Calculated properties

a 5-layer stack of BN in Ab Ca Ab Bc Cb stacking, sites lettered from the bottom, anions in capitals; r²SCAN+rVV10; lattice constant (fixed at the monolayer value) 2.498 angstrom